Calculated properties

monoclinic K2MoO2S2 (space group C2/c, monoclinic), holes in the valence band; r²SCAN + spin-orbit coupling; maximum power factor per unit relaxation time (PF/τ) at room temperature: 12 ×10¹⁰ W/(m K² s); maximum power factor per unit relaxation time (PF/τ) at 600 K: 21 ×10¹⁰ W/(m K² s); maximum power factor per unit relaxation time (PF/τ) at 900 K: 24 ×10¹⁰ W/(m K² s)